Calculated properties

Task: estimate the ωB97M-V//PBE0-D3(BJ) result for the gas-phase reaction PbCl → Pb + Cl (remark: spin-orbit coupling is treated only roughly).
Answer: bond dissociation enthalpy at 298 K 309.6 kJ/mol, Δ_rG (298 K, 1 bar) 286 kJ/mol, Δ_rG (500 K, 1 bar) 270 kJ/mol and Δ_rG (700 K, 1 bar) 253 kJ/mol

Q: What does r2SCAN meta-GGA give for diffusion of S along the Σ9 (221)[1-10] symmetric tilt grain boundary of fcc Ag (remark: this method missed its lab check; may depend on the cell's width)?
A: The S interstitial(cy) migration barrier along [11-4] is 0.94 eV.